* powellite (calcium molybdate), +1% (001) biaxial strain: GGA-PBEsol E_strained − E_unstrained 1.081 meV/atom, mean biaxial stress (tension positive) 1.605 GPa
* In2Si2O7 in C2/m, -1.6% uniaxial strain along [001]: GGA-PBEsol E_strained − E_unstrained 1.524 meV/atom, tension-positive uniaxial stress -2.255 GPa
* scheelite-type scandium vanadate, under uniaxial strain of -2.4% in the [110] direction, other dimensions fixed: PET-OMat-S (machine-learned potential) E_strained − E_unstrained 4.520 meV/atom, tension-positive uniaxial stress -5.583 GPa
* Sn2Ge5Se7 in No. 166, -3% (0001) biaxial strain: GGA-PBEsol E_strained − E_unstrained 10.97 meV/atom, mean biaxial stress (tension positive) -2.294 GPa
* hexagonal SrNiO3 in P63/mmc, -1.5% uniaxial strain along [1-100]: r²SCAN E_strained − E_unstrained 1.450 meV/atom, tension-positive uniaxial stress -2.639 GPa
* Ru3AlCo3 in R3m, -2.4% uniaxial strain along [0001]: GGA-PBEsol (remark: not the ground state; doubtful) E_strained − E_unstrained 9.919 meV/atom
* Hg4ZnSe4Te in Imm2, +2% biaxial strain in the (001) plane: r²SCAN E_strained − E_unstrained 3.007 meV/atom, mean biaxial stress (tension positive) 0.816 GPa
* In4NAs3 in No. 156, under uniaxial strain of +1% in the [0001] direction: GFN1-xTB (tight binding) E_strained − E_unstrained 0.690 meV/atom, tension-positive uniaxial stress 0.692 GPa
* HgZn3S3Te in No. 160, +1.6% (0001) biaxial strain: Stillinger-Weber (force field) E_strained − E_unstrained 4.345 meV/atom, mean biaxial stress (tension positive) 1.965 GPa
* Pd2CuSn4 in R-3m, +1% biaxial strain in the (11-20) plane: PET-MAD-S 1.6 (machine-learned potential) E_strained − E_unstrained 1.135 meV/atom, mean biaxial stress (tension positive) 0.856 GPa
* W5Co in No. 65, under uniaxial strain of -2.25% in the [100] direction, other dimensions fixed: HSE (remark: doubtful) E_strained − E_unstrained 13.13 meV/atom, tension-positive uniaxial stress -12.41 GPa
* strontium mononitride (SrN) in No. 12, +4.5% shear deformation between [100] and [010]: CHGNet 0.3.0 (machine-learned potential) E_strained − E_unstrained 0.272 meV/atom, shear stress component 0.021 GPa
* CaAu2Sn7 in I4/mmm, +2.25% uniaxial strain along [001]: GGA-PBEsol (remark: doubtful) E_strained − E_unstrained 0.628 meV/atom
* InGa3Te2Se2 in No. 8, under uniaxial strain of -2% in the [010] direction: r²SCAN+D3(BJ) E_strained − E_unstrained 2.845 meV/atom, tension-positive uniaxial stress -1.542 GPa
* MgCu2O3 in No. 59, +3% shear deformation between [100] and [001]: PET-MAD-S 1.6 (machine-learned potential) E_strained − E_unstrained 1.692 meV/atom, shear stress component 1.802 GPa
* Co4NiCu5 in No. 8, -1.2% (100) biaxial strain: EAM (force field) E_strained − E_unstrained 2.713 meV/atom, mean biaxial stress (tension positive) -3.247 GPa
* laitakarite (Bi4Se3), under uniaxial strain of -2.4% in the [0001] direction: GFN1-xTB (tight binding) E_strained − E_unstrained 1.768 meV/atom, tension-positive uniaxial stress -0.869 GPa
* 2H-tungsten disulfide, +3.6% shear deformation between [1-100] and [0001]: GFN1-xTB (tight binding) E_strained − E_unstrained 0.805 meV/atom, shear stress component 0.387 GPa
* Nb3W5 in Im-3m, -3.6% biaxial strain in the (001) plane, other dimensions held: PET-OMat-S (machine-learned potential) E_strained − E_unstrained 84.88 meV/atom, mean biaxial stress (tension positive) -24.59 GPa
* BaFePtP2 in No. 22, under uniaxial strain of -3% in the [110] direction: CHGNet 0.3.0 (machine-learned potential) E_strained − E_unstrained 1.200 meV/atom, tension-positive uniaxial stress -1.089 GPa
* MgBi2O6 in P42/mnm, +3% uniaxial strain along [110], other dimensions held: r²SCAN E_strained − E_unstrained 9.078 meV/atom, tension-positive uniaxial stress 7.843 GPa
* Bi4As2Se3 in P-3m1, +1.5% uniaxial strain along [1-100], other dimensions held: rev-vdW-DF2 E_strained − E_unstrained 1.859 meV/atom, tension-positive uniaxial stress 1.422 GPa
* La6TiNbBi10 in No. 162, +1% (0001) biaxial strain: PET-OMAD-S (machine-learned potential) E_strained − E_unstrained 1.811 meV/atom, mean biaxial stress (tension positive) 0.983 GPa
* ZrSn2PtS8 in P3m1, +3% uniaxial strain along [1-100], other dimensions held: r²SCAN+rVV10 E_strained − E_unstrained 8.832 meV/atom, tension-positive uniaxial stress 4.307 GPa
* Ge6SSe3Te2 in P3m1, +3% biaxial strain in the (0001) plane, other dimensions held: PET-MAD-S 1.6 (machine-learned potential) E_strained − E_unstrained 14.24 meV/atom, mean biaxial stress (tension positive) 2.916 GPa
* pyrite-type lead dioxide, (001)-plane biaxial strain: +1%, cell clamped out of plane: mBEEF E_strained − E_unstrained 1.999 meV/atom, mean biaxial stress (tension positive) 2.985 GPa
* B3 beryllium sulfide, (001)-plane biaxial strain: +2%, cell clamped out of plane: vdW-DF3-opt2 E_strained − E_unstrained 7.091 meV/atom, mean biaxial stress (tension positive) 4.125 GPa
* In3GaAs2Sb2 in No. 25, (001)-plane biaxial strain: +3%, cell clamped out of plane: GGA-PBEsol E_strained − E_unstrained 17.27 meV/atom, mean biaxial stress (tension positive) 2.921 GPa
* Ta8NiC4S8 in R-3m, +1% biaxial strain in the (0001) plane, other dimensions held: PET-OMat-S (machine-learned potential) E_strained − E_unstrained 2.957 meV/atom, mean biaxial stress (tension positive) 3.039 GPa
* KLaSn2O6 in No. 121, +2% (001) biaxial strain: MACE-MPA-0 (machine-learned potential) E_strained − E_unstrained 7.854 meV/atom, mean biaxial stress (tension positive) 4.466 GPa
* Ga2Al4P3As3 in Pm, -1.5% biaxial strain in the (001) plane: MACE-MPA-0+D3(BJ) (machine-learned potential) E_strained − E_unstrained 5.486 meV/atom, mean biaxial stress (tension positive) -2.773 GPa
* chalcopyrite zinc tin antimonide, under uniaxial strain of +2.4% in the [110] direction: PET-MAD-S 1.6 (machine-learned potential) E_strained − E_unstrained 3.211 meV/atom, tension-positive uniaxial stress 1.426 GPa